- Cs3TlSb2 (C2/m), (001) surface: r²SCAN surface energy per unit area 0.1 J/m^2